## tetragonal Y₂AgO₄ (I4/mmm)
PBE+U results
remark: doubtful
near-Fermi-level density of states (DOS, window half-width ≈ 0.2 eV): 0.074 states/eV per atom

## hexagonal TiFe₆Si₆ (P6/mmm)
r2SCAN meta-GGA results
remark: doubtful: it includes the strain energy of another functional's geometry
formation energy from the elements: -0.33 eV/atom